Calculated properties

r2SCAN+rVV10 gives a parallel-plate capacitor of wurtzite-type AlN(0001) with both Pt(111) plates grounded (tFE = 10 cation layers, Pt (fcc) strained to the FE, abrupt interfaces, single domain, P pointing toward higher layer numbers) (remark: not checked against measurements; an electrode reconstructed) a cation–anion polar displacement along the film normal in cation plane 7 of 0.59 Å, a cation–anion polar displacement along the film normal in cation plane 8 of 0.59 Å, a cation–anion polar displacement along the film normal in cation plane 9 of 0.59 Å and a cation–anion polar displacement along the film normal in cation plane 10 of 0.63 Å.
r2SCAN+rVV10 predicts that a shorted BaTiO3-based FeCAP (P4mm phase, (001) orientation) with Rh(001) electrodes (16 cation planes thick, ending in TiO2 below and BaO above, fcc Rh strained to fit the film, abrupt single-domain model, polarized toward the top interface, planes counted from the interface that the polarization points away from) (remark: not checked against measurements) has a cation–anion polar displacement along the film normal in cation plane 7 of 0.15 Å, a cation–anion polar displacement along the film normal in cation plane 8 of 0.14 Å, a cation–anion polar displacement along the film normal in cation plane 9 of 0.15 Å, a cation–anion polar displacement along the film normal in cation plane 10 of 0.14 Å, a cation–anion polar displacement along the film normal in cation plane 11 of 0.15 Å and a cation–anion polar displacement along the film normal in cation plane 12 of 0.14 Å.
r2SCAN+rVV10 gives a zero-bias junction of w-Al0.75Y0.25N(0001) with Si-terminated CoSi2(111) on both sides (8 cation planes thick, ordered alloy with zigzag chains of the rarer cation, fluorite-type CoSi2 strained to fit the film, abrupt single-domain model, planes counted from the interface that the polarization points away from) (remark: not checked against measurements; an electrode reconstructed) a cation–anion polar displacement along the film normal in cation plane 7 of 0.59 Å and a cation–anion polar displacement along the film normal in cation plane 8 of 0.63 Å.
r2SCAN+rVV10 gives a metal–ferroelectric–metal stack (P4mm BaTiO3 (001) film, TiN (001) electrodes, short-circuited) (17 cation planes thick, ending in BaO, rock-salt TiN strained to fit the film, abrupt single-domain model, planes counted from the interface that the polarization points away from) (remark: not checked against measurements; the electrode is strained by up to 6.1%) a cation–anion polar displacement along the film normal in cation plane 7 of 0.15 Å, a cation–anion polar displacement along the film normal in cation plane 8 of 0.16 Å, a cation–anion polar displacement along the film normal in cation plane 9 of 0.14 Å, a cation–anion polar displacement along the film normal in cation plane 10 of 0.15 Å, a cation–anion polar displacement along the film normal in cation plane 11 of 0.12 Å and a cation–anion polar displacement along the film normal in cation plane 12 of 0.14 Å.
r2SCAN+rVV10 predicts that a shorted capacitor of tetragonal (P4mm) BaTiO3 (001) between Rh-ended RhAl(001) electrodes (17 cation planes thick, ending in TiO2, CsCl-type RhAl strained to fit the film, abrupt single-domain model, planes counted from the interface that the polarization points away from) (remark: not checked against measurements; the electrode is strained by up to 5.7%) has a cation–anion polar displacement along the film normal in cation plane 7 of 0.11 Å, a cation–anion polar displacement along the film normal in cation plane 8 of 0.09 Å, a cation–anion polar displacement along the film normal in cation plane 9 of 0.11 Å, a cation–anion polar displacement along the film normal in cation plane 10 of 0.09 Å, a cation–anion polar displacement along the film normal in cation plane 11 of 0.11 Å and a cation–anion polar displacement along the film normal in cation plane 12 of 0.09 Å.
r2SCAN+rVV10 gives (0001)-oriented wurtzite-type GaN between B-terminated ZrB2(0001) electrodes at zero bias (monodomain film of 8 cation layers, abrupt interfaces, ZrB2 in the AlB2 structure strained to match it, layer 1 at the tail of the polarization vector) (remark: not checked against measurements) a cation–anion polar displacement along the film normal in cation plane 7 of 0.66 Å and a cation–anion polar displacement along the film normal in cation plane 8 of 0.68 Å.
r2SCAN+rVV10 gives t-BaTiO3(001) (space group P4mm) between Ir-terminated IrAl(001) electrodes in short circuit (monodomain ferroelectric of 17 cation planes with TiO2 terminations, CsCl-type IrAl epitaxially strained to it, atomically sharp interfaces, planes counted from the interface with negative bound polarization charge) (remark: not checked against measurements; the electrode is strained by up to 6.2%) a cation–anion polar displacement along the film normal in cation plane 7 of 0.11 Å, a cation–anion polar displacement along the film normal in cation plane 8 of 0.09 Å, a cation–anion polar displacement along the film normal in cation plane 9 of 0.11 Å, a cation–anion polar displacement along the film normal in cation plane 10 of 0.09 Å, a cation–anion polar displacement along the film normal in cation plane 11 of 0.11 Å and a cation–anion polar displacement along the film normal in cation plane 12 of 0.09 Å.
r2SCAN+rVV10 gives a parallel-plate capacitor of wurtzite-type Al0.67Sc0.33N(0001) with both Pt(110) plates grounded (abrupt-interface single-domain slab with 8 cation planes, minority cations forming ordered zigzag chains, film lattice imposed in plane on fcc Pt, polarization directed toward higher plane numbers) (remark: not checked against measurements; the electrode is strained by up to 6.5%) a cation–anion polar displacement along the film normal in cation plane 7 of 0.49 Å and a cation–anion polar displacement along the film normal in cation plane 8 of 0.57 Å.
r2SCAN+rVV10 predicts that a parallel-plate capacitor of wurtzite-type Al0.67Sc0.33N(0001) with both Al(111) plates grounded (8 cation planes thick, ordered alloy with zigzag chains of the rarer cation, fcc Al strained to fit the film, abrupt single-domain model, with 1 N removed and 1 O added for each outermost cation at its top interface, polarized toward the top interface, planes counted from the interface that the polarization points away from) (remark: not checked against measurements; an electrode reconstructed) has a cation–anion polar displacement along the film normal in cation plane 7 of 0.44 Å.
r2SCAN+rVV10 gives a tetragonal PbTiO3(001) film (space group P4mm) between two short-circuited RuO2-terminated SrRuO3(001) electrodes (9 cation planes thick, ending in PbO, cubic perovskite SrRuO3 strained to fit the film, abrupt single-domain model, planes counted from the interface that the polarization points away from) (remark: not checked against measurements) a cation–anion polar displacement along the film normal in cation plane 7 of 0.12 Å, a cation–anion polar displacement along the film normal in cation plane 8 of 0.11 Å and a cation–anion polar displacement along the film normal in cation plane 9 of 0.13 Å.
r2SCAN+rVV10 predicts that a tetragonal BaTiO3(001) film (space group P4mm) between two short-circuited SrO-terminated SrRuO3(001) electrodes (17 cation planes thick, ending in TiO2, cubic perovskite SrRuO3 strained to fit the film, abrupt single-domain model, with Al in place of all the outermost cations at its top interface, polarized toward the top interface, planes counted from the interface that the polarization points away from) (remark: not checked against measurements) has a cation–anion polar displacement along the film normal in cation plane 7 of 0.14 Å, a cation–anion polar displacement along the film normal in cation plane 8 of 0.12 Å, a cation–anion polar displacement along the film normal in cation plane 9 of 0.14 Å, a cation–anion polar displacement along the film normal in cation plane 10 of 0.12 Å, a cation–anion polar displacement along the film normal in cation plane 11 of 0.14 Å and a cation–anion polar displacement along the film normal in cation plane 12 of 0.12 Å.
r2SCAN+rVV10 predicts that a zero-bias junction of w-Al0.67Sc0.33N(0001) with Si-terminated NiSi2(111) on both sides (8 cation planes thick, ordered alloy with zigzag chains of the rarer cation, fluorite-type NiSi2 strained to fit the film, abrupt single-domain model, planes counted from the interface that the polarization points away from) (remark: not checked against measurements) has a cation–anion polar displacement along the film normal in cation plane 7 of 0.50 Å and a cation–anion polar displacement along the film normal in cation plane 8 of 0.55 Å.
r2SCAN+rVV10 predicts that a zero-bias junction of w-Al0.67Sc0.33N(0001) with Zr-terminated ZrN(111) on both sides (8-cation-plane alloy film, zigzag-chain minority-cation order, ZrN (rock salt) strained to match, abrupt contacts, single-domain state, planes indexed from the contact P points away from) (remark: not checked against measurements) has a cation–anion polar displacement along the film normal in cation plane 7 of 0.48 Å and a cation–anion polar displacement along the film normal in cation plane 8 of 0.45 Å.
r2SCAN+rVV10 gives a shorted PbTiO3-based FeCAP (P4mm phase, (001) orientation) with Pt(001) electrodes (9 cation planes thick, ending in TiO2, fcc Pt strained to fit the film, abrupt single-domain model, planes counted from the interface that the polarization points away from) (remark: not checked against measurements) a cation–anion polar displacement along the film normal in cation plane 7 of 0.27 Å, a cation–anion polar displacement along the film normal in cation plane 8 of 0.31 Å and a cation–anion polar displacement along the film normal in cation plane 9 of 0.33 Å.
r2SCAN+rVV10 predicts that a zero-bias junction of w-Zn0.67Mg0.33O(0001) with Nb-terminated NbN(111) on both sides (8 cation planes thick, ordered alloy with zigzag chains of the rarer cation, rock-salt NbN strained to fit the film, single domain, planes counted from the interface that the polarization points away from) (remark: not checked against measurements; an interface reacted) has a cation–anion polar displacement along the film normal in cation plane 7 of 0.60 Å and a cation–anion polar displacement along the film normal in cation plane 8 of -0.24 Å.
r2SCAN+rVV10 predicts that a zero-bias junction of w-AlN(0001) with Co-terminated CoAl(001) on both sides (monodomain film of 8 cation layers, abrupt interfaces, CoAl in the CsCl structure strained to match it, layer 1 at the tail of the polarization vector) (remark: not checked against measurements) has a cation–anion polar displacement along the film normal in cation plane 7 of 0.58 Å and a cation–anion polar displacement along the film normal in cation plane 8 of 0.61 Å.
r2SCAN+rVV10 predicts that t-PbTiO3(001) (space group P4mm) between Co-terminated CoAl(001) electrodes in short circuit (monodomain ferroelectric of 17 cation planes with PbO terminations, CsCl-type CoAl epitaxially strained to it, atomically sharp interfaces, planes counted from the interface with negative bound polarization charge) (remark: not checked against measurements) has a cation–anion polar displacement along the film normal in cation plane 7 of 0.41 Å, a cation–anion polar displacement along the film normal in cation plane 8 of 0.31 Å, a cation–anion polar displacement along the film normal in cation plane 9 of 0.41 Å, a cation–anion polar displacement along the film normal in cation plane 10 of 0.31 Å, a cation–anion polar displacement along the film normal in cation plane 11 of 0.41 Å and a cation–anion polar displacement along the film normal in cation plane 12 of 0.31 Å.